Calculated properties

r²SCAN gives Be2 Nb1 Ni2 (space group I4/mmm) a net spin moment of 0.00 Bohr magnetons per atom.

HSEsol gives Al2 Mg1 Se4 (space group P-3m1) a volume per atom of 23.3 A^3/atom.

HSE predicts that Na3POS3 (space group Cmc21) has a computed band gap of 4.08 eV.

Experiment gives LiCaAlF6 (trigonal, P-31c) a density of 2.99 g/cm³ (300 K). r²SCAN gives lithium calcium aluminium fluoride (space group P6322) a density of 2.99 g/cc, an energy above the convex hull of competing phases of 9 meV atom⁻¹ and an E_coh per atom of 5.25 eV per atom.

r2SCAN+U predicts that Be2 Cl5 I2 Mo1 (space group Pc) has a density of 2.98 g/cc and an energy above the convex hull of competing phases of 36 meV atom⁻¹.

GGA-PBE predicts that Al2 Ni1 Sc1 (space group Cmcm) has a net spin moment of 0.00 Bohr magnetons per atom.

PBEsol+DMFT at 600 K gives Mg3CoO4 (space group I4/mmm) (double counting: following, kelvin: 600) a magnetic-ion character at the poorer band edge in DMFT, set to 0 if gapless or if a wide band determines the gap of 85 % and a DMFT lasting moment m averaged over the Co sites of 2.9 μ_B.

r2SCAN+rVV10 gives Cl3 I1 Tl4 (space group Pm) a density of 6.82 g/cc, an energy above the convex hull of competing phases of 33 meV atom⁻¹ and an E_coh per atom of 2.91 eV per atom.

G0W0 with the Bethe-Salpeter equation (from r2SCAN) gives BaHCl (space group P4/nmm) a computed G0W0+BSE optical gap of 5.24 eV, a G0W0-BSE energy of the first direct exciton of 5.24 eV and a computed electron–hole binding energy counted in the optical gap E_opt of 0.51 eV.

HSE predicts that Ag1 Lu1 Te2 (space group P3m1) has a computed band gap of 1.71 eV.

r2SCAN+rVV10 gives Au1 Cl1 Hg1 Te1 (space group P21/m) a formation enthalpy of -0.34 eV per atom.

r²SCAN gives Cl6 Lu1 Y1 (space group Amm2) a formation enthalpy of -2.56 eV per atom.

HSE predicts that yttrium titanium tantalum oxide (space group P-31c) has a computed band gap of 5.15 eV.

r²SCAN gives Ag3 Bi3 S8 Sr2 (space group R-3m) a net spin moment of 0.00 Bohr magnetons per atom.

G0W0 from r2SCAN (with r2SCAN's spin-orbit coupling added) predicts that Al1 B1 Ba1 O4 (space group P21/c) has a computed E_g^dir (G0W0+SOC) of 7.52 eV and a computed minimum direct gap minus fundamental gap from G0W0 with spin-orbit coupling of 0.06 eV.

r²SCAN predicts that Na2Mn(SO4)F2 (space group C2/c) (element: Na) has an average sodium binding energy E_b of 3.91 eV per atom, an average potential vs. Na metal for complete Na removal of 3.91 V, a Na-induced volumetric strain with respect to the empty framework of 7.8 %, a decomposition energy after full sodium extraction (negative if stable) of 24 meV atom⁻¹ and a specific energy as a positive electrode material in sodium cells of 891 Wh/kg.